compound	system	method	remark	shift on doping of the lowest level into which the valence band edge splits (majority spin) [eV]	spectral weight of the lowest level into which the valence band edge splits (majority spin) [%]	shift on doping of the second-lowest level into which the valence band edge splits (majority spin) [eV]	spectral weight of the second-lowest level into which the valence band edge splits (majority spin) [%]
4H-SiC (P63mc) with a substitutional Zn concentration of 3.0×10²¹/cm³ (6.25% of Si lattice sites)	periodic array of neutral dopants, site beside 4 C (hexagonal), at the undoped r2SCAN lattice, site symmetry 3m, no spin-orbit coupling	HSE06 on r²SCAN geometries	not checked against measurements; another form is close in energy, and other methods may prefer it; its carriers are neither clearly free nor bound; the valence band edge is ill-defined	-0.238	62	1.074	30